Calculated properties

Crystal & Space group & System & Theory & Result \\
\hline
RbLaTe$_{4}$ (rubidium lanthanum telluride) & P4/nbm & - & r²SCAN+rVV10 & mean atomic volume 37.2 Å³/atom \\
Fe4BeP & I422 & double counting: fixed, kelvin: 600 & PBEsol+DMFT at 600 K with a fixed double counting & relative DMFT spectral weight of the magnetic ions at the poorer gap edge (taken as 0 for no gap or a gap set by a wide band) 0.0 % \\
Ti3B2N2 & R-3m & - & DFT-PBE & modulus of rigidity 213 GPa; Young's modulus 503 GPa \\
ZrMoF$_{6}$ (zirconium molybdenum fluoride) & Fm$\bar{3}$m & - & DFT-r2SCAN & magnetic moment 0.25 μB/atom \\